amorphous In-Ga-Zn oxide (In:Ga:Zn = 4:1:1), O atom (bonded to 4 In; to 3 In without the defect; 3.93 Å from the defect) at an O vacancy (charge +2; the missing O was bonded to 3 In; nearest metals In at 2.3 Å, In at 2.4 Å, In at 2.8 Å, In at 3.6 Å and In at 3.6 Å) by HSE06 on r2SCAN geometries (remark: such values missed their lab check; a learned potential made the glass; includes a lasting rearrangement of the glass) -> nuclear quadrupole coupling constant C_Q of ¹⁷O -1.44 MHz